Calculated properties

We ran GGA-PBE on Sc2GaAlN4 (R3m) and found that its unit-cell parameter a is 3.089 angstrom and its c is 30.02 angstrom. When the (11-20) CuPt-type InAlP2 surface (4.0 Å slab) is calculated with GGA-PBEsol, the surface energy per unit area is 0.7 J m⁻². When Zn2ZrTiO6 (C2/m) is calculated with rigid-ion Morse (force field), the incompressibility is 160 GPa. We ran GGA-PBEsol on the (11-20) surface of GaAlNAs (P3m1) (3.6 Å film) and found that its EA is 3.3 eV. We ran HSE06@PBE on a (110) film of AlN (about 11 Å thick) and found that its VBM depth below vacuum is 6.5 eV. We ran GGA-PBE on a neutral O vacancy (VO) (site 5 of 5) in K2TaNbO6 (Pm) (supercell of 30 atoms) (remark: doubtful: the moment doesn't fit the electron count, so bands are partly filled on this k-mesh) and found that its M_tot per cell is 0.667 μ_B and its largest single-site spin moment (m_max) is 0.165 μ_B. We ran GGA-PBE on a neutral As-on-Al antisite in K4Na2Al2As3P (P1) (24-atom cell) and found that its avg. 1NN radial relaxation around the defect (+ outward, − inward) is 0.123 angstrom and its displacement d_max of the most displaced host atom is 0.153 angstrom. When the (001) NiFe surface (Pmma) (12.9 Å slab) is calculated with r²SCAN, the work function φ is 4.6 eV. When the (100) surface of GaAl2P2As (Imm2) (11.7 Å film) is calculated with r²SCAN, the VBM depth below vacuum is 5.7 eV. When the (110) TaWO4 surface (I4_1md) (7.4 Å slab) is calculated with GGA-PBEsol, the density of states within about 0.2 eV of the Fermi energy is 0.233 states/eV per atom. When neutral Hf on the Bi site (HfBi) in HfPdBi (I4mm) (27-atom cell, chemical potentials of the pure elements) is calculated with PET-OMat-S (machine-learned potential), the defect formation enthalpy ΔH_f is -0.6 eV. We ran vdW-DF-cx on a 2D form of TaWS2Te2 (Cm) (2-layer) and found that its energy of cleavage is 0.6 J m⁻².